Computed values

- amorphous Al2O3 with 7.2 OH per nm², reaction OH* + benzotriazole → C6H4N3* + H2O, 1.11 nm² cell, gas at 10 Pa: transition-state theory on rev-vdW-DF2//r²SCAN+rVV10 (remark: this method missed its lab check on sticking probabilities; a higher saddle may lie on the way; includes a surface proton's move; one patch of a glass that a learned potential made; other bonds change too; the slab has a lower form) activation energy for reaction out of the adsorbed state from the Arrhenius equation at 250 °C 0.57 eV, common logarithm of the forward reaction rate coefficient (per second, from the adsorbed state) at 250 °C 6.9
- bare tungsten(110), reaction HfCl4 → HfCl3* + Cl* at a full inhibitor layer of butylphosphonic acid (bound by BuPO3H2 → PC4H10O3* + ½ H2; 5.4 per nm²), 1.48 nm² cell, gas at 10 Pa: transition-state theory on optB88-vdW//r²SCAN+rVV10 (remark: not checked against measurements; from a constrained structure, not a true saddle; the inhibitors move aside, over an unknown barrier; the top may be a constrained point on the way into the layer; with estimated vibrations) activation energy for reaction out of the adsorbed state from the Arrhenius equation at 250 °C 1.97 eV, common logarithm of the forward reaction rate coefficient (per second, from the adsorbed state) at 250 °C -6.8, base-10 logarithm of the per-site forward rate in s⁻¹ at 250 °C, assuming no reverse reaction -14.7
- amorphous SiO$_{2}$ with 4.1 OH per 100 Å² of surface, reaction O-H* + ZrCl4 → O-ZrCl3* + HCl, 1.45 nm² cell, gas at 10 Pa: transition-state theory on HSE06-D3(BJ)//r²SCAN+rVV10 (remark: r2SCAN+rVV10 missed its lab check on sticking probabilities; one patch of a glass that a learned potential made; the slab has a lower form) activation energy for reaction out of the adsorbed state from the Arrhenius equation at 250 °C 0.51 eV, common logarithm of the forward reaction rate coefficient (per second, from the adsorbed state) at 250 °C 7.6, log10 of the reverse rate constant in s⁻¹ at 250 °C 9.6, log10 of the reaction probability at 250 °C 0.0
- β-Si$_{3}$N$_{4}$(0001) with 6.0 × 10¹⁴ cm⁻² OH and 6.0 × 10¹⁴ cm⁻² NH, reaction O-H* + hexyne → O-(hexyne·H)* (hexyne = 3-hexyne), 1.50 nm² cell, gas at 10 Pa: transition-state theory on r²SCAN+rVV10 (remark: this method missed its lab check on sticking probabilities; the slab has a lower form) activation energy for reaction out of the adsorbed state from the Arrhenius equation at 250 °C 1.73 eV, log10 of the prefactor of the reaction from the adsorbed state in s⁻¹ at 250 °C 12.6, common logarithm of the forward reaction rate coefficient (per second, from the adsorbed state) at 250 °C -4.1, log10 of the reverse rate constant in s⁻¹ at 250 °C -10.5, log10 of the reaction probability at 250 °C -15.7
- clean TiN(100), reaction Ru(tmm)(CO)3 → Ru(tmm)(CO)2* + CO* (Ru(tmm)(CO)3 = tricarbonyl(trimethylenemethane)ruthenium) at a full inhibitor layer of CF3COOH (bound by CF3COOH → C2O2F3* + ½ H2; 5.6 per nm²), less one molecule per cell,, 1.78 nm² cell, gas at 10 Pa: transition-state theory on r²SCAN+rVV10 (remark: not checked against measurements; from a constrained structure, not a true saddle; its electronic state is in doubt; with estimated vibrations) activation energy for reaction out of the adsorbed state from the Arrhenius equation at 250 °C 0.92 eV, log10 of the prefactor of the reaction from the adsorbed state in s⁻¹ at 250 °C 11.3, common logarithm of the forward reaction rate coefficient (per second, from the adsorbed state) at 250 °C 2.4, base-10 logarithm of the per-site forward rate in s⁻¹ at 250 °C, assuming no reverse reaction -5.4
- bare Cu(111), reaction C2H3O2* + NH3 → AcOH + NH2* at a full inhibitor layer of acetic acid (bound by AcOH → C2H3O2* + ½ H2; 6.7 per nm²), 1.48 nm² cell, gas at 10 Pa: transition-state theory on r²SCAN+rVV10 (remark: this method missed its lab check on layers' densities and losses; includes a rearrangement of the surface; other bonds change too) activation energy for reaction out of the adsorbed state from the Arrhenius equation at 250 °C 0.69 eV, log10 of the prefactor of the reaction from the adsorbed state in s⁻¹ at 250 °C 12.7, common logarithm of the forward reaction rate coefficient (per second, from the adsorbed state) at 250 °C 6.0
- bare ruthenium(0001), reaction Ru(tmm)(CO)3 → C7H5O3Ru* + H* (by C-H scission; Ru(tmm)(CO)3 = tricarbonyl(trimethylenemethane)ruthenium) at a full inhibitor layer of pivalic acid (bound by tBuCOOH → C5H9O2* + ½ H2; 3.8 per nm²), 1.57 nm² cell, gas at 10 Pa: transition-state theory on r²SCAN+rVV10 (remark: not checked against measurements; from a constrained structure, not a true saddle; the inhibitors move aside, over an unknown barrier; the top may be a constrained point on the way into the layer; with estimated vibrations) activation energy for reaction out of the adsorbed state from the Arrhenius equation at 250 °C 1.66 eV, log10 of the prefactor of the reaction from the adsorbed state in s⁻¹ at 250 °C 12.1, common logarithm of the forward reaction rate coefficient (per second, from the adsorbed state) at 250 °C -4.0, log10 of the reverse rate constant in s⁻¹ at 250 °C -0.6, log10 of the reaction probability at 250 °C -16.7
- amorphous HfO$_{2}$ with 6.7 OH per 100 Å² of surface, reaction Hf(NEtMe)4 → HfC12H32N4(H)* (in which the surface's O-H bond parts, with what it took from the surface in brackets; Hf(NEtMe)4 = tetrakis(ethylmethylamido)hafnium) at a full inhibitor layer of trimethoxy(propyl)silane (bound by Si(nPr)(OMe)3 + H* → SiC5H13O2* + CH4O; 2.5 per nm²), 1.19 nm² cell, gas at 10 Pa: transition-state theory on r²SCAN+rVV10 (remark: not checked against measurements; an unconfirmed saddle; one patch of a glass that a learned potential made; with estimated vibrations) activation energy for reaction out of the adsorbed state from the Arrhenius equation at 250 °C 1.92 eV, log10 of the prefactor of the reaction from the adsorbed state in s⁻¹ at 250 °C 9.4, common logarithm of the forward reaction rate coefficient (per second, from the adsorbed state) at 250 °C -9.2, base-10 logarithm of the per-site forward rate in s⁻¹ at 250 °C, assuming no reverse reaction -19.5